{"formula": "trigonal Cu2AgSrSb2", "sg": "P-3m1", "case": "K-on-Sr substitution (KSr), 1 out of 4", "xc": "DFT (r2SCAN)", "a-axis lattice constant [Å]": 4.387, "lattice parameter c [Å]": 8.077, "mean dopant-site bond length (CN = 6) [Å]": 3.396, "volumetric strain based on volume per atom [%]": 1.267}
{"formula": "tetragonal Ni3Hf4P8", "sg": "P-4m2", "case": "Se-on-P substitution (SeP) (site 3 of 4), Se doping level: 6.25%", "xc": "DFT (r2SCAN)", "a-axis lattice constant [Å]": 3.577, "lattice parameter c [Å]": 17.53, "mean dopant-site bond length (CN = 2) [Å]": 2.322, "volumetric strain based on volume per atom [%]": 1.181}
{"formula": "tetragonal Sn2CaSb", "sg": "P4/mmm", "xc": "DFT (r2SCAN)", "a-axis lattice constant [Å]": 4.640, "lattice parameter c [Å]": 5.026}
{"formula": "tetragonal CuCa2N2", "sg": "I4/mmm", "xc": "DFT (r2SCAN)", "a-axis lattice constant [Å]": 3.531, "lattice parameter c [Å]": 12.28}
{"formula": "monoclinic Rh4Ru", "sg": "C2/m", "xc": "DFT (r2SCAN)", "a-axis lattice constant [Å]": 8.491, "lattice parameter b [Å]": 3.791, "lattice parameter c [Å]": 6.004}
{"formula": "monoclinic SnHgAg2Se2Te2", "sg": "C2", "xc": "DFT (r2SCAN)", "a-axis lattice constant [Å]": 14.03, "lattice parameter b [Å]": 6.257, "lattice parameter c [Å]": 6.246}
{"formula": "tetragonal NiFe7", "sg": "I4/mmm", "xc": "DFT-PBEsol", "a-axis lattice constant [Å]": 3.950, "lattice parameter c [Å]": 11.27}
{"formula": "Sc3Te4", "sg": "P-1", "case": "I substituting for Te (4-fold site), 1 in 20", "xc": "DFT (r2SCAN)", "a-axis lattice constant [Å]": 4.139, "lattice parameter b [Å]": 7.234, "lattice parameter c [Å]": 7.941, "mean dopant-site bond length (CN = 4) [Å]": 3.021, "volumetric strain based on volume per atom [%]": 0.037}
{"formula": "cubic perovskite MoBaO3", "case": "Ge-on-Mo substitution (GeMo), Ge doping level: 14.3%", "xc": "DFT (r2SCAN)", "a-axis lattice constant [Å]": 4.022, "mean dopant-site bond length (CN = 6) [Å]": 1.933, "volumetric strain based on volume per atom [%]": -1.197}
{"formula": "InTi2N MAX phase", "case": "Er-on-Ti substitution (ErTi), 1 out of 16", "xc": "DFT-PBEsol", "a-axis lattice constant [Å]": 3.093, "lattice parameter c [Å]": 13.91, "mean dopant-site bond length (CN = 3) [Å]": 2.273, "volumetric strain based on volume per atom [%]": 2.806}
{"formula": "tetragonal SnHgCu2Te4", "sg": "I-42m", "case": "Na-on-Sn substitution (NaSn), 1 out of 4", "xc": "DFT (r2SCAN)", "a-axis lattice constant [Å]": 6.227, "lattice parameter c [Å]": 12.50, "mean dopant-site bond length (CN = 4) [Å]": 2.915, "volumetric strain based on volume per atom [%]": -0.007}
{"formula": "Pd12AgSn3", "sg": "P4/mmm", "case": "Sb substituting for Sn (site 1 of 2), 1 in 6", "xc": "DFT (r2SCAN)", "a-axis lattice constant [Å]": 4.002, "lattice parameter c [Å]": 15.90, "mean dopant-site bond length (CN = 12) [Å]": 2.829, "volumetric strain based on volume per atom [%]": 0.159}